Computed values

Crystal  Symmetry  System  Method  net μ_spin per cell [Bohr magnetons]
Rb4Cl3Br  I4/mmm  Te substituting for Cl (site 1 of 2), 1 in 15  MS1  0.999